[DFT (PBEsol)] orthorhombic Ge2Ru4SiTi (Pmmm, no. 47): theoretical band gap = 0.00 eV
[HSE06 hybrid DFT] InAlBi2 (I-42d), (110) surface, 9.3 Å film: theoretical band gap = 0.90 eV
[HSE06 hybrid DFT] (11-20)-oriented trigonal O6SrTa2 surface (P-31m, no. 162), 7.9 Å film: theoretical band gap = 5.91 eV [experiment: bulk O6SrTa2 (phase not stated): band gap = 4.4 eV (powder)]
[DFT (PBEsol)] (11-20)-oriented hexagonal CMo2N2Ta surface (P-6m2, no. 187), 7.2 Å film: theoretical band gap = 0.00 eV